Simulation summary

## LiAlB4 in P6/mmm
DFT (r2SCAN) results
bulk modulus: 137 GPa

## KRbCl in P4/nmm, #129
r2SCAN+rVV10 results
density: 1.89 g/cm³
energy above competing phases: 67 meV/atom
cohesive energy: 2.48 eV/atom
states at Fermi level: 0.29 per eV per atom

## CrCoN₂ in P4̄m2, #115
DFT (r2SCAN) results
density: 5.59 g/cm³
cohesive energy: 4.80 eV/atom
states at Fermi level: 0.19 per eV per atom

## HfBa₂Se₄ in I4/mmm, #139
r2SCAN+rVV10 results
density: 5.93 g/cm³
cohesive energy: 5.18 eV/atom